Simulation summary

At the r²SCAN+rVV10 level, Ta2PdSe4S2 in C2/m shows a density of 7.37 g cm⁻³, an energy relative to competing phases of 6 meV per atom, a cohesion energy of 5.08 eV atom⁻¹ and an electronic DOS g(E_F) of 0.16 per eV per atom.